Simulation summary

tetragonal Cs2CaF4(001) (I4/mmm), slab thickness = 14.7 Å by LDA -> electron affinity 0.8 eV
Hf4S7Se, isolated sheet by PBEsol -> electron affinity 5.2 eV
orthorhombic Ti2N2O(010) (Cmc2_1), slab thickness = 12.0 Å by LDA -> electron affinity 3.1 eV
monoclinic CaMnCl4 (P2/m), isolated sheet, N = 2 layers by LDA -> electron affinity 4.6 eV
monoclinic MgY2Te4(010) (C2/m), slab thickness = 10.6 Å by LDA -> electron affinity 4.2 eV
Hg3STe2 (I-4m2), (100) surface, 4.5 Å film by TASK -> electron affinity 3.8 eV
trigonal CsCaSbBr6(11-20) (P312), slab thickness = 11.0 Å by PBEsol -> electron affinity 3.9 eV
orthorhombic InGa2N2As(100) (Imm2), slab thickness = 3.4 Å by r2SCAN -> electron affinity 3.8 eV
orthorhombic Rb2MgClBr3(100) (Immm), slab thickness = 7.5 Å by HSE12+SOC -> electron affinity 1.7 eV
tetragonal cerium niobate(001), slab thickness = 5.6 Å by r2SCAN -> electron affinity 3.4 eV
hexagonal beryllium oxide(0001) (P6_3/m), slab thickness = 5.5 Å by HSE06 -> electron affinity 1.2 eV; vs expt.: BeO (P63mc): electron affinity = 1.5 eV
rhombohedral CoRhF6(11-20) (R-3), slab thickness = 12.4 Å by r2SCAN+rVV10 -> electron affinity 7.6 eV